Calculated properties

Task: estimate the r²SCAN result for crystalline InAlP$_{2}$ (P-4m2) with 3.4×10²⁰ cm⁻³ of Ge impurities at 3.12% In-site occupancy (ordered alloy, periodic array of neutral dopants, at the undoped r2SCAN lattice, no spin-orbit coupling) (remark: not checked against measurements).
Answer: theoretical band centre of the majority-spin Ge s impurity band in the band gap above the VBM 1.61 eV, theoretical lower edge of the majority-spin Ge s in-gap level relative to the valence band maximum 1.33 eV, theoretical top of the majority-spin Ge s impurity band in the band gap, measured from the valence band maximum 1.71 eV, majority-spin in-gap Ge s level occupation 85 % and majority-spin Ge s gap-level weight on Ge 27 %

Q: What does r²SCAN give for InAlP2 (P-4m2) with Ge on 6.25% of the Al sites (6.8×10²⁰ cm⁻³) (ordered alloy, periodic array of neutral dopants, at the undoped r2SCAN lattice, no spin-orbit coupling) (remark: not checked against measurements)?
A: The theoretical band centre of the majority-spin Ge s impurity band in the band gap above the VBM is 1.54 eV, the theoretical lower edge of the majority-spin Ge s in-gap level relative to the valence band maximum is 1.39 eV, the theoretical top of the majority-spin Ge s impurity band in the band gap, measured from the valence band maximum is 1.64 eV, the majority-spin in-gap Ge s level occupation is 98 % and the majority-spin Ge s gap-level weight on Ge is 28 %.